DFT results

Q: What does Boltzmann equation in r²SCAN give for breyite (CaSiO3) in P-1?
A: The off-diagonal fraction κ_OD/κ_L at 300 K (BTE, r2SCAN) is 16.52 %, the lattice thermal conductivity anisotropy κ_max/κ_min at 300 K (r2SCAN) is 1.58, the lattice thermal conductivity along the least conductive direction at 300 K (r2SCAN) is 2.34 W/mK, the mode-averaged phonon linewidth normalized by frequency at 300 K with the r2SCAN meta-GGA is 2.0 % and the isotropic average of the lattice thermal conductivity tensor at 300 K (Boltzmann transport, r2SCAN meta-GGA) is 2.97 W/mK.
Measurements on CaSiO3 (P-1) find a thermal conductivity of 4.03 W/(m K) (wollastonite, polycrystal, 298 K).

Q: What does Boltzmann equation in r²SCAN give for Mg3GaN in #221?
A: The off-diagonal fraction κ_OD/κ_L at 300 K (BTE, r2SCAN) is 2.85 % and the mean phonon Γ/ω at 300 K (r2SCAN BTE) is 1.50 %.

Q: What does Boltzmann equation in r²SCAN give for Sr2Sc2O5 in Pbam?
A: The off-diagonal fraction κ_OD/κ_L at 300 K (BTE, r2SCAN) is 25.84 %, the lattice thermal conductivity anisotropy ratio κ_max/κ_min at 300 K (BTE, r2SCAN) is 1.14, the 300 K lattice thermal conductivity (LTC) in the lowest-κ direction from r2SCAN Boltzmann transport calculations is 2.36 W/mK, the mean phonon Γ/ω at 300 K (r2SCAN BTE) is 5.69 % and the orientationally averaged κ_lat at 300 K from r2SCAN is 2.57 W/mK.

Q: What does Boltzmann equation in r²SCAN give for YFeSbO6 in C2?
A: The off-diagonal fraction κ_OD/κ_L at 300 K (BTE, r2SCAN) is 3.04 % and the mode-averaged phonon linewidth normalized by frequency at 300 K with the r2SCAN meta-GGA is 1.6 %.

Task: estimate the Boltzmann equation in r²SCAN+rVV10 result for RbMg4P3 in #123.
Answer: off-diagonal fraction κ_OD/κ_L at 300 K (BTE, r2SCAN) 3.89 %, lattice thermal conductivity anisotropy ratio κ_max/κ_min at 300 K (BTE, r2SCAN) 4.54, 300 K lattice thermal conductivity (LTC) in the lowest-κ direction from r2SCAN Boltzmann transport calculations 0.91 W/mK, mean phonon Γ/ω at 300 K (r2SCAN BTE) 1.93 % and isotropic average of the lattice thermal conductivity tensor at 300 K (Boltzmann transport, r2SCAN meta-GGA) 3.05 W/mK

Task: estimate the Boltzmann equation in r²SCAN result for orthorhombic barium orthosilicate in #62.
Answer: off-diagonal fraction κ_OD/κ_L at 300 K (BTE, r2SCAN) 28.42 %, lattice thermal conductivity anisotropy κ_max/κ_min at 300 K (r2SCAN) 1.25, lattice thermal conductivity along the least conductive direction at 300 K (r2SCAN) 1.01 W/mK, mode-averaged phonon linewidth normalized by frequency at 300 K with the r2SCAN meta-GGA 4.9 % and isotropic average of the lattice thermal conductivity tensor at 300 K (Boltzmann transport, r2SCAN meta-GGA) 1.14 W/mK

Q: What does Boltzmann equation in r²SCAN give for Pr6MoO12 in #148?
A: The off-diagonal fraction κ_OD/κ_L at 300 K (BTE, r2SCAN) is 13.94 %, the lattice thermal conductivity anisotropy κ_max/κ_min at 300 K (r2SCAN) is 1.27, the lattice thermal conductivity along the least conductive direction at 300 K (r2SCAN) is 2.86 W/mK, the mode-averaged phonon linewidth normalized by frequency at 300 K with the r2SCAN meta-GGA is 3.1 % and the isotropic average of the lattice thermal conductivity tensor at 300 K (Boltzmann transport, r2SCAN meta-GGA) is 3.12 W/mK.

Task: estimate the Boltzmann equation in r²SCAN+rVV10 result for Bi10Te3 in R-3m.
Answer: off-diagonal fraction κ_OD/κ_L at 300 K (BTE, r2SCAN) 8.92 % and mode-averaged phonon linewidth normalized by frequency at 300 K in r2SCAN with van der Waals corrections 1.4 %